{"formula": "LaNbO4", "sg": "P2/c", "case": "neutral Cu interstitial, 24-atom cell", "xc": "DFT-PBEsol", "remark": "doubtful: the run may have ended in a false, metastable or unconverged electronic or spin state", "computed energy gap between occupied and unoccupied states [eV]": 0.000}
{"formula": "(10-10) Fe2Si surface", "sg": "P-62m", "case": "11.1 Å film", "xc": "DFT (r2SCAN)", "surface energy σ [J/m^2]": 2.26}
{"formula": "Ca2SnGeTe4", "sg": "P2/m", "case": "neutral missing Ca atom (v_{Ca}) (site 2 of 2), 32-atom cell, from the pure elements", "xc": "hybrid DFT (HSE06)", "remark": "doubtful: it includes the strain energy of another functional's geometry", "formation energy [eV]": 4.40}
{"formula": "Ag4CuS2", "sg": "R-3m", "xc": "DFT (r2SCAN)", "E_form [eV/atom]": -0.04}
{"formula": "HfVS2Se2", "sg": "Cm", "xc": "r2SCAN+D3(BJ)", "total magnetic moment per atom [μB per atom]": 0.18}
{"formula": "ScCo2Al", "sg": "Pm-3m", "xc": "MACE-MPA-0 (machine-learned potential)", "ν_H": 0.290, "isotropic aggregate V_P [km s⁻¹]": 6.583, "polycrystalline shear wave velocity [km s⁻¹]": 3.578, "Θ_D (elastic) [K]": 500.1}
{"formula": "VTe4", "case": "Sn substituting for vanadium (Sn_{V}) in a sheet, 1 in 4", "xc": "DFT-PBEsol", "remark": "doubtful: the moment doesn't fit the electron count, so bands are partly filled on this k-mesh", "total spin moment per cell [μ_B]": 2.049, "largest on-site spin moment [μ_B]": 1.132}
{"formula": "(001) epsilon-Ti2N surface", "case": "7.5 Å film", "xc": "DFT (LDA)", "electronic DOS in a window of about ±0.2 eV centered on the Fermi energy [states/eV per atom]": 1.060}